{"formula": "elemental silicon (Si)", "case": "H–N defect pair (H_i–N_i), charge 0, C1 symmetry, local vibrational mode: the 2nd highest of 4, a bend or wag of H across its bond to N", "xc": "DFT-r2SCAN", "remark": "the structure may be metastable in r2SCAN", "Δω_harm (¹⁴N → ¹⁵N at the defect N) [1/cm]": -4.3}
{"formula": "monoclinic hafnium dioxide", "sg": "P21/c", "case": "Zr–N defect pair (Zr_Hf–N_i), charge +2, C1 symmetry, local vibrational mode: the highest of 2", "xc": "DFT-r2SCAN", "remark": "its lab check passed, but had no case like this", "Δω_harm (¹⁴N → ¹⁵N at the defect N) [1/cm]": -23.1}
{"formula": "4H-SiC", "sg": "P63mc", "case": "B on Si's site next to F on C's site, 4H polytype, charge 0, Cs symmetry, local vibrational mode: the highest of 2, mostly of atoms other than the defect's B and F, in a phonon gap", "xc": "DFT-r2SCAN", "remark": "its lab check passed, but had no case like this", "¹¹B→¹⁰B isotope shift of the harmonic frequency for the defect's B atom [1/cm]": 1.4, "Δν_harm (¹²C→¹³C, one C at 1.66 Å from defect B) [1/cm]": -14.1}
{"formula": "α-quartz silicon dioxide", "sg": "P3221", "case": "vacancy–H defect pair (V_Si–H_i), charge +1, C1 symmetry, local vibrational mode: the 3rd highest of 3 found about its light atoms, in a phonon gap", "xc": "DFT-r2SCAN", "remark": "its lab check passed, but had no case like this; further local modes may be missing; may depend on the cell's size and k-points", "H→D isotope shift of the defect's harmonic vibrational frequency [1/cm]": -18.5, "ratio of harmonic wavenumbers before and after replacing the H atom in the defect with deuterium": 1.019}